Crystal & Symmetry & Method & Result \\
\hline
Ba3CeCr2O9 & C2 & r2SCAN+U & field gradient Vzz (Cr) -5.01 ×10²¹ V/m²; field gradient's asymmetry (Cr) 0.59; quadrupole coupling size (Cr) 18.2 MHz; highest NQR line (Cr) 9.60 MHz \\
Ca$_4$CdTe$_5$ & R$\bar{3}$m & r2SCAN+rVV10 & field gradient Vzz (Cd) 0.95 ×10²¹ V/m²; field gradient's asymmetry (Cd) 0.00 \\
YSb$_5$O$_{12}$ & R$\bar{3}$m & r2SCAN & field gradient Vzz (Y) -1.44 ×10²¹ V/m²; field gradient's asymmetry (Y) 0.00 \\
Sc6NiSb2 & P-62m & r2SCAN & field gradient Vzz (Ni) 5.18 ×10²¹ V/m²; field gradient's asymmetry (Ni) 0.00; quadrupole coupling size (Ni) 20.3 MHz; highest NQR line (Ni) 10.1 MHz; field gradient Vzz (Sb) -1.78 ×10²¹ V/m²; field gradient's asymmetry (Sb) 0.00 \\
LuMn2O5 & Pbam & r2SCAN+U & field gradient Vzz (Lu) 10.9 ×10²¹ V/m²; field gradient's asymmetry (Lu) 0.87; quadrupole coupling size (Lu) 922 MHz; highest NQR line (Lu) 182 MHz \\
NH4MnPO4·H2O & Pmn21 & r2SCAN+U+rVV10 & field gradient Vzz (N) 1.05 ×10²¹ V/m²; field gradient's asymmetry (N) 0.81; quadrupole coupling size (N) 0.521 MHz; highest NQR line (N) 0.496 MHz; field gradient Vzz (Mn) 0.90 ×10²¹ V/m²; field gradient's asymmetry (Mn) 0.89 \\
Sc$_2$ZrSe$_4$ & C2/m & r2SCAN & field gradient Vzz (Sc) -1.92 ×10²¹ V/m²; field gradient's asymmetry (Sc) 0.02; quadrupole coupling size (Sc) 10.2 MHz; highest NQR line (Sc) 2.19 MHz; field gradient Vzz (Zr) -9.34 ×10²¹ V/m²; field gradient's asymmetry (Zr) 0.41 \\
CsBaVTe4 & P21/m & r2SCAN+rVV10 & field gradient Vzz (Cs) 2.92 ×10²¹ V/m²; field gradient's asymmetry (Cs) 0.55; quadrupole coupling size (Cs) 0.242 MHz; highest NQR line (Cs) 0.050 MHz; field gradient Vzz (Ba) 6.16 ×10²¹ V/m²; field gradient's asymmetry (Ba) 0.44 \\
BaCa$_2$Zn$_2$ & P2$_1$/m & r2SCAN & field gradient Vzz (Ba) -3.41 ×10²¹ V/m²; field gradient's asymmetry (Ba) 0.19; quadrupole coupling size (Ba) 19.4 MHz; highest NQR line (Ba) 9.77 MHz \\
In$_4$GeSb$_2$Po & I$\bar{4}$2m & r2SCAN+rVV10 & field gradient Vzz (Po) -7.96 ×10²¹ V/m²; field gradient's asymmetry (Po) 0.00 \\
silver(I) nitrate & R3m & r2SCAN & field gradient Vzz (O) 21.3 ×10²¹ V/m²; field gradient's asymmetry (O) 0.78; quadrupole coupling size (O) 13.2 MHz; highest NQR line (O) 3.61 MHz \\
La$_3$P$_2$ & P$\bar{3}$m1 & r2SCAN+rVV10 & field gradient Vzz (P) 0.84 ×10²¹ V/m²; field gradient's asymmetry (P) 0.00 \\
Zr5S4 & I4/m & r2SCAN & field gradient Vzz (S) 1.51 ×10²¹ V/m²; field gradient's asymmetry (S) 0.18; quadrupole coupling size (S) 2.53 MHz; highest NQR line (S) 1.27 MHz \\
Ni$_2$AgGa$_2$ & P4/mbm & r2SCAN & field gradient Vzz (Ga) -3.43 ×10²¹ V/m²; field gradient's asymmetry (Ga) 0.00; quadrupole coupling size (Ga) 14.2 MHz; highest NQR line (Ga) 7.10 MHz \\
Fe$_2$PtCu & I4/mmm & r2SCAN & field gradient Vzz (Fe) 4.42 ×10²¹ V/m²; field gradient's asymmetry (Fe) 0.00; field gradient Vzz (Cu) 1.63 ×10²¹ V/m²; field gradient's asymmetry (Cu) 0.00; quadrupole coupling size (Cu) 8.66 MHz; highest NQR line (Cu) 4.33 MHz \\
Ca$_2$NiGe$_3$ & Fmmm & r2SCAN & field gradient Vzz (Ni) 2.16 ×10²¹ V/m²; field gradient's asymmetry (Ni) 0.43; quadrupole coupling size (Ni) 8.47 MHz; highest NQR line (Ni) 4.37 MHz \\
MgAu$_8$Al$_2$ & C2/m & r2SCAN & field gradient Vzz (Mg) -0.84 ×10²¹ V/m²; field gradient's asymmetry (Mg) 0.04; quadrupole coupling size (Mg) 4.03 MHz; highest NQR line (Mg) 1.21 MHz; field gradient Vzz (Al) 1.56 ×10²¹ V/m²; field gradient's asymmetry (Al) 0.29 \\
HgGa$_2$Te$_2$S$_2$ & C2 & r2SCAN+rVV10 & field gradient Vzz (Te) -23.8 ×10²¹ V/m²; field gradient's asymmetry (Te) 0.32; field gradient Vzz (S) -9.81 ×10²¹ V/m²; field gradient's asymmetry (S) 0.45; quadrupole coupling size (S) 16.5 MHz; highest NQR line (S) 8.50 MHz \\
Rh$_3$Pd$_2$Pt$_3$ & C2/m & r2SCAN & field gradient Vzz (Pd) -0.90 ×10²¹ V/m²; field gradient's asymmetry (Pd) 0.17; quadrupole coupling size (Pd) 14.4 MHz; highest NQR line (Pd) 4.29 MHz \\
C19H16ClRh & C2 & r2SCAN+rVV10 & field gradient Vzz (Rh) 2.76 ×10²¹ V/m²; field gradient's asymmetry (Rh) 0.46; field gradient Vzz (Cl) -11.9 ×10²¹ V/m²; field gradient's asymmetry (Cl) 0.26; quadrupole coupling size (Cl) 23.4 MHz; highest NQR line (Cl) 11.9 MHz \\
ScNiIn & P$\bar{6}$2m & r2SCAN & field gradient Vzz (Sc) 1.29 ×10²¹ V/m²; field gradient's asymmetry (Sc) 0.26; quadrupole coupling size (Sc) 6.87 MHz; highest NQR line (Sc) 1.46 MHz; field gradient Vzz (In) 7.20 ×10²¹ V/m²; field gradient's asymmetry (In) 0.57 \\
Ti$_2$CoCu & P4/mmm & r2SCAN & field gradient Vzz (Ti) 0.00 ×10²¹ V/m²; field gradient Vzz (Co) -0.01 ×10²¹ V/m²; field gradient Vzz (Cu) 0.20 ×10²¹ V/m²; field gradient's asymmetry (Cu) 0.00; quadrupole coupling size (Cu) 1.04 MHz; highest NQR line (Cu) 0.519 MHz \\
Sc$_3$Au$_4$Al$_2$ & C2/m & r2SCAN & field gradient Vzz (Al) 3.83 ×10²¹ V/m²; field gradient's asymmetry (Al) 0.30; quadrupole coupling size (Al) 13.6 MHz; highest NQR line (Al) 4.01 MHz \\
KCdRuCl6 & P312 & r2SCAN+rVV10 & field gradient Vzz (Ru) 18.6 ×10²¹ V/m²; field gradient's asymmetry (Ru) 0.05; quadrupole coupling size (Ru) 206 MHz; highest NQR line (Ru) 61.9 MHz; field gradient Vzz (Cl) 13.4 ×10²¹ V/m²; field gradient's asymmetry (Cl) 0.83 \\